{"formula": "Si3Ge:Te (P-4m2, [Te] = 7.5×10²⁰ cm⁻³, 2.08% of Si sites)", "case": "ordered alloy, periodic array of neutral dopants, site beside 2 Si and 2 Ge, at the undoped r2SCAN lattice, site symmetry mm2, no spin-orbit coupling", "xc": "HSE06 on r2SCAN geometries", "remark": "not checked against measurements", "computed energy gap of the pure host crystal [eV]": 0.908}
{"formula": "P-doped 4H-SiC (P6₃mc, 1.56% of C sites substituted, 7.6×10²⁰ cm⁻³)", "case": "periodic array of neutral dopants, site beside 4 Si (hexagonal), at the undoped r2SCAN lattice, site symmetry 3m, no spin-orbit coupling", "xc": "TASK on r2SCAN geometries", "remark": "not checked against measurements", "computed energy gap of the pure host crystal [eV]": 2.955}
{"formula": "4H-SiC (space group P6₃mc) in which Bi replaces 2.78% of the C atoms (1.3×10²¹ cm⁻³)", "case": "periodic array of neutral dopants, site beside 4 Si (hexagonal), at the undoped r2SCAN lattice, site symmetry 3m, no spin-orbit coupling", "xc": "TASK on r2SCAN geometries", "remark": "not checked against measurements", "computed energy gap of the pure host crystal [eV]": 2.955}
{"formula": "Sn-substituted Ge (Fd-3m, dopant site fraction 3.12%, dopant density 1.4×10²¹ cm⁻³)", "case": "periodic array of neutral dopants, at the undoped r2SCAN lattice, no spin-orbit coupling, conduction band edge taken at L", "xc": "LAK on r2SCAN geometries", "remark": "not checked against measurements", "computed energy gap of the pure host crystal [eV]": 0.754, "computed Eg between filled and empty bands (doped supercell, sampled k-points) [eV]": 0.702}
{"formula": "c-Si (Fd-3m) at a substitutional Sb doping level of 2.3×10²⁰ cm⁻³ (atomic fraction 0.463%)", "case": "periodic array of neutral dopants, at the undoped r2SCAN lattice, no spin-orbit coupling", "xc": "TASK on r2SCAN geometries", "remark": "not checked against measurements", "computed energy gap of the pure host crystal [eV]": 1.024}
{"formula": "Ge-substituted Si (Fd-3m, dopant site fraction 3.12%, dopant density 1.5×10²¹ cm⁻³)", "case": "periodic array of neutral dopants, at the undoped r2SCAN lattice, no spin-orbit coupling", "xc": "r2SCAN", "remark": "not checked against measurements", "computed energy gap of the pure host crystal [eV]": 0.779, "computed Eg between filled and empty bands (doped supercell, sampled k-points) [eV]": 0.769}
{"formula": "GaN (space group P63mc) doped with 2.7×10²¹ cm⁻³ Be (6.25% of the Ga sublattice)", "case": "periodic array of neutral dopants, at the undoped r2SCAN lattice, no spin-orbit coupling", "xc": "TASK on r2SCAN geometries", "remark": "not checked against measurements", "computed energy gap of the pure host crystal [eV]": 2.987}
{"formula": "4H-SiC (space group P6₃mc) in which B replaces 2.78% of the C atoms (1.3×10²¹ cm⁻³)", "case": "periodic array of neutral dopants, site beside 4 Si (quasi-cubic), at the undoped r2SCAN lattice, site symmetry 3m, no spin-orbit coupling", "xc": "HSE06 on r2SCAN geometries", "remark": "not checked against measurements", "computed energy gap of the pure host crystal [eV]": 3.137}